DFT results

At the PBEsol ΔSCF on r2SCAN+rVV10 geometries level, an F atom (in F4Mo; bonded to Mo; F-Mo 1.82 Å) of reacted MoF6 (split into F4Mo (on Ga and O) and 2 × F (on Ga)) on β-Ga2O3 (010) surface without adsorbates (areal coverage of 0.73 per square nanometer) (remark: not checked against measurements; the surface is metastable, as it has a lower form; other products may be lower; less sure, as electrons probably drifted into a level that the hole pulls down) shows a F 1s core-level shift (CLS) from the line of F bound to Mo in gas-phase MoF6 of -1.64 eV. According to RPBE ΔSCF on r2SCAN+rVV10 geometries, an F atom (in C4F5; bonded to C; F-C 1.42 Å; one of 4 alike) of reacted hexafluorobutadiene (split into C4F5 (on Ni and Si) and F (on Si)) on pristine (010) facet of Pnma NiSi (smallest lattice constant b) (areal coverage of 0.89 per square nanometer) (remark: not checked against measurements; the thin slab distorts; the surface is metastable, as it has a lower form; other products may be lower) has a ΔEB(F 1s) + Φ(adsorbate-free surface), relative to gaseous C4F6 F bonded to C at 1.31 Å of -4.35 eV. According to PBEsol ΔSCF on r2SCAN+rVV10 geometries, an F atom (in F5W; bonded to W; F-W 1.90 Å; one of 4 alike) of the adsorbed product of the step WF6 → WF5* + F* on bare (110) face of InP (areal coverage of 0.68 per square nanometer) (remark: not checked against measurements; the product may have lower forms; less sure, as electrons probably drifted into a level that the hole pulls down) has a F 1s core-level shift (CLS) from the line of F bound to W in gas-phase WF6 of -3.19 eV. According to PBEsol ΔSCF on r2SCAN+rVV10 geometries, an F atom (in F3S; bonded to S; F-S 1.56 Å; one of 2 alike) of reacted SF6 (split into F3S (on N), F (on N) and 2 × F (on Ga)) on bare (10-10) face of GaN (areal coverage of 1.01 per square nanometer) (remark: not checked against measurements; other products may be lower; less sure, as electrons probably drifted into a level that the hole pulls down) has a F 1s core-level shift (CLS) from the line of F bound to S in gas-phase SF6 of -2.71 eV. At the HSE06 ΔSCF on r2SCAN geometries level, a F–vacancy defect pair (F_{O}–V_{Al}) in rhombohedral lanthanum aluminum oxide (charge -2, atom: F with 1 Al at 1.87 Å and 4 La at 2.53 to 2.78 Å, part of the defect) (remark: such values missed their lab check, which had only other elements) shows a ΔEB(F 1s) relative to F_O (q = +1) of -1.06 eV. At the r2SCAN ΔSCF on r2SCAN+rVV10 geometries level, an F atom (bonded to Hf of the surface) of reacted SiMe3F (split into C3H9Si (on O) and F (on Hf)) on bare monoclinic HfO2(-111) (coverage 0.76 per nm²) (remark: not checked against measurements; other products may be lower) shows a core-level F 1s binding-energy shift (relative to F bonded to Si in gaseous SiMe3F) of -2.68 eV, an initial-state part of the F 1s shift (relative to F bonded to Si in gaseous SiMe3F) of -0.45 eV and a final-state (screening) part of the F 1s shift (relative to F bonded to Si in gaseous SiMe3F) of -2.23 eV. According to PBEsol ΔSCF on r2SCAN+rVV10 geometries, an F atom (in F4S; bonded to S, and to La of the surface; F-S 1.85 Å, F-surface La 2.73 Å) of reacted SF6 (split into F4S (on La) and 2 × F (on La)) on bare hexagonal La2O3(0001) (coverage 0.83 per nm²) (remark: not checked against measurements; other products may be lower; a little less sure, as it converged slowly) has a F 1s core-level shift (CLS) from the line of F bound to S in gas-phase SF6 of -5.04 eV. According to RPBE ΔSCF on r2SCAN+rVV10 geometries, an F atom (bonded to 2 Cu of the surface; F-surface Cu 2.05 to 2.10 Å; one of 2 alike) of reacted SF6 (split into F3S (with no bond to the surface) and 3 × F (on Cu)) on pristine copper (100) substrate (areal coverage of 0.99 per square nanometer) (remark: not checked against measurements; other products may be lower) has a F 1s BE shift (after adding the work function of the surface without adsorbates, reference: F attached to S in SF6 vapor) of -6.66 eV. According to r2SCAN ΔSCF on r2SCAN+rVV10 geometries, an F atom (in a molecule with no bond to the surface; bonded to C; one of 6 alike) of intact adsorbed hexafluoroacetylacetone (enol) on a-SiO2 (4.1 Si-CH3/nm²) (areal coverage of 0.69 per square nanometer) (remark: not checked against measurements; one small patch, and a learned potential made the glass; at best metastable, as a reacted form is lower) has a F 1s chemical shift relative to F bonded to C in gas-phase Hhfac, mean over 6 alike atoms of -1.14 eV, an initial-state part of the F 1s shift (relative to F bonded to C in gaseous Hhfac, a mean over 6 such atoms) of -0.40 eV and a final-state (screening) part of the F 1s shift (relative to F bonded to C in gaseous Hhfac, a mean over 6 such atoms) of -0.74 eV. According to RPBE ΔSCF on r2SCAN+rVV10 geometries, an F atom (bonded to 2 Al of the surface; one of 2 alike) of the adsorbed product of the step WF5* → WF4* + F* (earlier: WF6 dissociates at its bond to F) on bare Al(111) (coverage 0.91 per nm²) (remark: not checked against measurements; not fully relaxed in its magnetic state; may be in another magnetic state; the product may have lower forms) has a F 1s BE shift (after adding the work function of the surface without adsorbates, reference: F attached to W in WF6 vapor) of -3.36 eV. According to RPBE ΔSCF on r2SCAN+rVV10 geometries, an F atom (bonded to C; F-C 1.42 Å; one of 3 alike) of intact adsorbed hexafluorobutadiene on clean c-TaN(100) with a distorted structure (areal coverage of 0.65 per square nanometer) (remark: not checked against measurements; the thin slab distorts; the surface is metastable, as it has a lower form; the slab is probably too thin, so it may be 0.4 eV off; at best metastable, as a reacted form is lower) has a ΔEB(F 1s) + Φ(adsorbate-free surface), relative to gaseous C4F6 F bonded to C at 1.31 Å of -5.10 eV. At the PBEsol ΔSCF on r2SCAN+rVV10 geometries level, an F atom (bonded to Br; accepting 2 H bonds from O; one of 3 alike) of intact adsorbed BrF3 on surface-hydroxylated (0001) α-Al2O3 (areal density of bridging OH = 15.3 nm⁻²) (areal coverage of 0.73 per square nanometer) (remark: not checked against measurements; less sure, as electrons probably drifted into a level that the hole pulls down) shows a core-level F 1s binding-energy shift relative to F bonded to Br in gaseous BrF3, a mean over 3 such atoms of -3.42 eV. According to PBEsol ΔSCF on r2SCAN+rVV10 geometries, an F atom (in F5W; bonded to W; accepting an H bond from O; one of 4 alike) of the adsorbed product of the step O-H* + WF6 → O-WF5* + HF on rutile SnO2(110) hydroxylated to 4.7 terminal OH and 4.7 bridging OH per nm² (areal coverage of 0.78 per square nanometer) (remark: not checked against measurements; the product may have lower forms) has a F 1s core-level shift (CLS) from the line of F bound to W in gas-phase WF6 of -2.46 eV. According to HSE06 ΔSCF on r2SCAN+rVV10 geometries, an F atom (in a molecule with no bond to the surface; bonded to C; one of 6 alike) of intact adsorbed hexafluoroacetylacetone (enol) on a-Si3N4 with 4.3 NH2 sites and 4.3 NH sites per nm² of surface (areal coverage of 0.86 per square nanometer) (remark: not checked against measurements; one small patch, and a learned potential made the glass; the surface is metastable, as it has a lower form; at best metastable, as a reacted form is lower; less sure, as electrons probably drifted into a level that the hole pulls down) has a F 1s chemical shift relative to F bonded to C in gas-phase Hhfac, mean over 6 alike atoms of -1.54 eV. According to RPBE ΔSCF on r2SCAN+rVV10 geometries, an F atom (bonded to Ti of the surface; one of 3 alike) of reacted SF4 (split into FS (on Ti) and 3 × F (on Ti)) on bare (100) face of TiN (areal coverage of 0.86 per square nanometer) (remark: not checked against measurements; other products may be lower) has a ΔEB(F 1s) + Φ(adsorbate-free surface), relative to the average over 4 F bonded to S in gaseous SF4 of -7.27 eV. According to HSE06 ΔSCF on r2SCAN+rVV10 geometries, an F atom (bonded to Mo, and to Zn of the surface) of intact adsorbed MoF6 on hydroxylated wurtzite ZnO(0001), with 5.6 bridging OH per nm² (coverage 0.92 per nm²) (remark: not checked against measurements; the slab has an unscreened polarization field; partly dissociated, with a bond stretched by over 18%; a bond of the surface opens) has a F 1s core-level shift (CLS) from the line of F bound to Mo in gas-phase MoF6 of -6.08 eV. According to PBEsol ΔSCF on r2SCAN+rVV10 geometries, an F atom (in F5W; bonded to W, and to Rh of the surface; one of 2 alike) of the adsorbed product of the step WF6 → WF5* + F* on pristine rhodium (111) substrate (areal coverage of 1.01 per square nanometer) (remark: not checked against measurements; the product may have lower forms) has a F 1s BE shift (after adding the work function of the surface without adsorbates, reference: F attached to W in WF6 vapor) of -3.98 eV. According to r2SCAN ΔSCF, a F–Ga defect pair (F_{O}–Ga_{Mg}) in magnesia (charge 0, atom: F with 5 Mg at 1.86 to 2.22 Å, part of the defect) (remark: such values missed their lab check, which had only other elements) has a ΔEB(F 1s) relative to F_O (q = +1) of -1.81 eV, an initial-state F 1s binding-energy shift with respect to the F_O defect with charge +1 of -1.62 eV and a final-state component of the F 1s CLS (vs. F_O with q = +1) of -0.19 eV. At the HSE06 ΔSCF on r2SCAN+rVV10 geometries level, an F atom (bonded to As of the surface) of reacted F2 (split into F (on As) and F (on Ga)) on bare GaAs(110) (coverage 0.74 per nm²) (remark: not checked against measurements; other products may be lower) shows a ΔBE(F 1s) vs. F bonded to F in F2(g) of -7.43 eV. At the r2SCAN ΔSCF level, O on F's site next to interstitial F in CaF2 (space group Fm-3m) (charge 0, atom: F with 1 O at 1.48 Å and 3 Ca at 2.46 to 2.47 Å, part of the defect) (remark: such values missed their lab check, which had only other elements; the ground state's spin is unsure; less sure, as charge may have moved towards the hole) shows a F 1s core-level shift relative to the perfect crystal of 2.38 eV and a final-state relaxation contribution to the F 1s BE shift from the perfect-lattice value of -0.95 eV. According to HSE06 ΔSCF on r2SCAN geometries, a F–vacancy defect pair (F_{O}–V_{O}) in wurtzite beryllia (charge -1, atom: F with 3 Be at 1.62 to 1.75 Å, part of the defect) (remark: such values missed their lab check, which had only other elements) has a ΔEB(F 1s) relative to F_O (q = +1) of -2.05 eV. At the PBEsol ΔSCF on r2SCAN+rVV10 geometries level, an F atom (bonded to 2 Al of the surface) of reacted SF4 (split into S (on Al and Ni), 2 × F (on Al and Ni) and 2 × F (on Al)) on bare (110) face of NiAl (areal coverage of 1.08 per square nanometer) (remark: not checked against measurements; other products may be lower) shows a ΔEB(F 1s) + Φ(adsorbate-free surface), relative to the average over 4 F bonded to S in gaseous SF4 of -4.06 eV.